DFT results

compound	symmetry	method	sizes of spin moments (with spin-orbit coupling, Mn) [μB]	sizes of spin moments (with spin-orbit coupling, Pa) [μB]	net spin moment (with spin-orbit coupling) [μB per formula unit]
Mn2PaSe6	C2/m	r²SCAN+rVV10	3.62	0.17	7.00